crystal, case, method, remark, "activation energy of permeability (peak of the lowest-barrier path across the glass, gas-phase reference) [eV]", "diffusion activation energy ED (maximum along the most favourable pathway through the glass, measured from the most stable site) [eV]"
SiO2 in non-crystalline form, "one Ar atom, passing through a ring of 7 Si and 7 O at one periodic cell's bottleneck, centred 2.2 Å from the nearest atom of the undisturbed structure, closest contact 2.57 Å between Ar of the gas and O of the glass", PBE0-D3(BJ) on r2SCAN+rVV10 geometries, not checked against measurements; a learned potential made the glass, 1.23, 1.39